{"formula": "tetragonal SrCu₂GeS₄", "sg": "I4̄2m", "xc": "QSGW with the vertex", "vertex-corrected QSGW direct band gap [eV]": 2.20}
{"formula": "monoclinic Cu₂In₂TeS₃", "sg": "C2", "xc": "QSGW with the vertex", "vertex-corrected QSGW direct band gap [eV]": 1.20}